With SCAN, we obtain for Au4In3Sn2Sb (P3m1, No. 156) an average DOS within approximately ±0.2 eV of the Fermi level of 0.329 states/eV per atom.
With PBEsol, we obtain for ordered MnFe2Si0.5Ge0.5 (P4/mmm, No. 123) an average DOS within approximately ±0.2 eV of the Fermi level of 0.964 states/eV per atom, a near-E_F spin polarization of 96.68 %, a Hill shear modulus of 75.41 GPa, an E_Hill of 205.8 GPa, a single-crystal elastic constant C11 of 436.4 GPa and a single-crystal elastic constant C12 of 82.43 GPa.
Calculations on Cu5PdNi2 (I4/mmm, No. 139) with r²SCAN yield an average DOS within approximately ±0.2 eV of the Fermi level of 0.613 states/eV per atom, a Hill shear modulus of 62.62 GPa, an E_Hill of 168.4 GPa, a single-crystal elastic constant C11 of 229.5 GPa, a single-crystal elastic constant C12 of 151.6 GPa and a single-crystal elastic constant C13 of 162.1 GPa.
Calculations on Ti2W2Co2NiPt (Cmmm, No. 65) (-1% (001) biaxial strain) with mBEEF yield an average DOS within approximately ±0.2 eV of the Fermi level of 0.879 states/eV per atom.